Calculated properties

At the HSE06 level, Co2 Ni1 Ru2 [P2/m] (-1% equibiaxial strain in (001)) (remark: doubtful) shows a strain energy of 6.407 meV/atom and an average in-plane stress (tensile positive) of -3.032 GPa.
At the PBEsol level, K2 Se4 Ta1 Tl1 [I4̄2m] (-2.4% equibiaxial strain in (001)) shows a strain energy of 4.871 meV/atom and an average in-plane stress (tensile positive) of -1.115 GPa.
At the r2SCAN level, Be3 Se1 Te3 Zn1 [Pm] (+1% equibiaxial strain in (100)) shows a strain energy of 1.928 meV/atom and an average in-plane stress (tensile positive) of 1.334 GPa.
At the r2SCAN level, ordered Ga₀.₅Al₀.₅N [P4̄m2] (+1.6% equibiaxial strain in (001)) shows a strain energy of 4.529 meV/atom and an average in-plane stress (tensile positive) of 4.196 GPa.
According to r2SCAN, Sc3AlN4 [R-3m] (+2% biaxial strain in the (0001) plane) has a strain energy of 13.21 meV/atom and an average in-plane stress (tensile positive) of 9.955 GPa.
At the PBEsol level, Al4 Ga1 N2 P3 [I4̄m2] (-2.4% equibiaxial strain in (001)) shows a strain energy of 8.979 meV/atom and an average in-plane stress (tensile positive) of -3.874 GPa.
At the r2SCAN level, ordered In₀.₅Ga₀.₅As₀.₅Sb₀.₅ [Pmm2] (-1.5% [100] uniaxial strain) shows a strain energy of 1.631 meV/atom and a uniaxial tensile stress (negative in compression) of -1.228 GPa.
According to r2SCAN, O2 Pb1 [C2/m] (+1% [010] uniaxial strain) has a strain energy of 0.729 meV/atom and a uniaxial tensile stress (negative in compression) of 1.538 GPa.
At the PBEsol level, β-ZnMoO₄ (uniaxial ε_[001] = +3%, ε_⊥ = 0) shows a strain energy of 7.924 meV/atom and a uniaxial tensile stress (negative in compression) of 7.598 GPa.
At the r2SCAN level, Cs2Pb2I2Cl3Br [Amm2] (+5.4% shear strain between [100] and [001]) shows a strain energy of 1.702 meV/atom and a τ_shear of 0.246 GPa.
At the PET-OMat-S+D3(BJ) (machine-learned potential) level, ordered Hf₀.₅Zr₀.₅O₂ [Pc] (-1% equibiaxial strain in (001)) shows a strain energy of 2.826 meV/atom and an average in-plane stress (tensile positive) of -4.057 GPa.
According to rVV10, ordered W₀.₂₅Mo₀.₇₅S₁.₅Te₀.₅ [P3m1] (+1.2% equibiaxial strain in (0001)) has a strain energy of 3.967 meV/atom and an average in-plane stress (tensile positive) of 2.544 GPa.
According to MACE-MPA-0 (machine-learned potential), Al2 C1 O1 [P4̄m2] (+4.5% (001) biaxial strain, out-of-plane dimension fixed) has a strain energy of 53.61 meV/atom and an average in-plane stress (tensile positive) of 14.53 GPa.
At the r2SCAN level, Mg2SiO4 [Fd-3m] (-1.5% uniaxial strain along [111]) shows a strain energy of 2.403 meV/atom and a uniaxial tensile stress (negative in compression) of -5.167 GPa.
According to PBEsol, alpha-Ga2O3 [R-3c] (+2% biaxial strain in the (10-10) plane) has a strain energy of 8.226 meV/atom and an average in-plane stress (tensile positive) of 6.925 GPa.
At the mBEEF level, Al2 As1 Ga1 P2 [I4̄m2] (+4.5% (001) biaxial strain, out-of-plane dimension fixed) shows a strain energy of 48.61 meV/atom and an average in-plane stress (tensile positive) of 7.200 GPa.